Calculated properties

According to DFT-PBEsol, monoclinic Ir₇NiSn₂Ge₂ [Cm, #8] has a cell volume per atom of 14.9 Å³ per atom.
At the PET-OMAD-S (machine-learned potential) level, orthorhombic ordered Mo₀.₇₅W₀.₂₅Pt [Fmm2, #42] shows an aggregate shear-wave velocity V_S of 2.863 km s⁻¹ and a Debye temperature derived from elastic moduli of 386.4 K.